Calculations on Cu3AgAl4O8 (space group R-3m) with PBEsol+U (remark: doubtful: it includes the strain energy of another functional's geometry) yield a mixing energy relative to CuAlO2 and AgAlO2 in the R-3m structure of 12.38 meV per atom.